Formula  Space group  Case  Method  Remark  Axial hyperfine parameter b of ⁹¹Zr (defined by A∥ = a + 2b) [MHz]
baddeleyite (ZrO$_{2}$)  -  complex formed by a C-for-O substitution and a Cl-for-O substitution, charge -2, spin 1/2, on the O site with 4 Zr at a mean 2.21 Å and the O site with 3 Zr at a mean 2.09 Å, about C1 symmetry, nucleus: Zr with 7 O at 2.06 to 2.29 Å, 5.55 Å from the atom with the most spin  HSE06  hardly checked against measurements for such a metal; the orbital term is left out, and may be large; the isotropic part lacks core polarization  0.33
ordered Hf$_{0.5}$Zr$_{0.5}$O$_{2}$  Pc, monoclinic  complex formed by an Al-for-Hf substitution and a F-for-O substitution, polar orthorhombic phase, Hf and Zr in alternate (001) planes, charge -1, spin 1/2, on the O site with 2 Hf and 1 Zr at a mean 2.11 Å, about C1 symmetry, nucleus: Zr with 7 O at 2.07 to 2.26 Å, 3.52 Å from the atom with the most spin  PBEsol on HSE06 geometries  hardly checked against measurements for such a metal; the orbital term is left out, and may be large; the isotropic part lacks core polarization  1.78